bcc Mo Σ13 (431)[-111] symmetric tilt grain boundary containing Bi, Γ = 1/1.01 atoms/nm² by RPBE (remark: the same calculation in r2SCAN missed its lab check) → segregation energy from a substitutional site in bulk Mo (negative if bound) (most stable site) -1.33 eV